Crystal & Symmetry & System & Functional & Remark & Result \\
\hline
CoNiCuAl$_2$ & P3m1, No. 156 & +4.5% shear strain between [0001] and [1-100] & vdW-DF-cx & - & density of states within about 0.2 eV of the Fermi level 0.572 states/eV per atom; energy relative to the unstrained cell 4.045 meV/atom; shear stress 2.223 GPa \\
Ta$_2$V$_3$Mn & R-3m, No. 166 & - & WC & - & density of states within about 0.2 eV of the Fermi level 0.471 states/eV per atom \\
TaZr3C2N2 & P-6m2 & on the lattice of TaNb3C2N2 & DFT-r2SCAN & - & resistivity from phonons at 300 K (in the basal plane) 32.99 μΩ cm; resistivity from phonons at 300 K (along c) 23.06 μΩ cm; electron-phonon coupling constant λ 0.655; electrons' mean free path at 300 K 5.622 nm \\
Nb$_5$Ga & P2/m, No. 10 & +0.75% uniaxial strain along [100] & DFT-PBEsol & doubtful: it relaxed to a cell whose proportions differ from the given one's by over 8% & volume 17.1 Å³/atom \\
Sc$_2$AgGa$_3$ & Pmm2, No. 25 & at 4 GPa & vdW-DF3-opt1 & - & volume 16.9 Å³/atom \\
orthorhombic cesium lead bromide & - & -0.8% uniaxial strain along [001] & DFT-r2SCAN & without LO-TO splitting & highest zone-center phonon 149 cm-1 \\
NiAlAs & F-43m, No. 216 & - & DFT-r2SCAN & - & volume 14.8 Å³/atom \\
Ti$_2$CoGe & F-43m, No. 216 & - & DFT-r2SCAN & - & bulk modulus 154 GPa \\
BaSrSn2Te4 & P2/m & - & DFT-r2SCAN & - & formation energy -1.11 eV/atom \\
Ti$_2$Ir$_2$BiSb & P-4m2, No. 115 & - & DFT-HSE06 & - & formation energy -0.85 eV/atom \\
BeZn3Te4 & P-43m & +3% biaxial strain in the (001) plane & BLYP+D3(BJ)-ATM & - & static dielectric constant 11.1 \\
MgCdO$_2$ & Pmmn, No. 59 & - & DFT-r2SCAN & - & hole mass (harmonic mean over directions) 1.286 m_e; shear modulus (Hill average) 77.68 GPa; Young's modulus (Hill average) 199.9 GPa; Poisson's ratio (Hill average) 0.287; longitudinal speed of sound in a polycrystal 6.475 km/s \\
RbGaAsH & P3m1 & - & DD-r²SCANH & - & computed smallest direct gap 1.930 eV \\
NbRu7 & Fmm2 & - & DFT-HSE06 & doubtful: it includes the strain energy of another functional's geometry & formation energy -0.12 eV/atom \\
Ta$_2$W$_3$Mo$_4$ & P-3m1, No. 164 & - & DFT-PBEsol & - & volume 15.9 Å³/atom \\
Al$_2$PSb & R3m, No. 160 & +2.4% biaxial strain in the (0001) plane & DFT (LDA) & - & computed band gap 0.36 eV \\